Computed values

## reaction Rh(acac)(CO)* → Rh(acac)* + CO* on Rh(100), acac: acetylacetonate
rev-vdW-DF2 results
length of the breaking Rh-C bond in the transition state: 2.83 angstrom
rigid-slab imaginary frequency at the first-order saddle point, given as a positive number: 105 cm^-1
Q_ads^TS (Bader, net): -0.75 e
zero-point energy contribution to the forward activation barrier: -0.02 eV